According to r²SCAN, a 2D form of cadmium(II) iodide has an electron affinity of 3.7 eV.
According to GGA-PBEsol, a 2D form of Bi3SbTe6 (+2% uniaxial strain along the shortest lattice vector) has an electron affinity of 4.6 eV.
According to WC, a sheet of MoO3 (-1% biaxial strain in its plane) has an electron affinity of 6.9 eV.
According to GGA-PBEsol, a 2D form of GeCrTe3 has an electron affinity of 4.7 eV.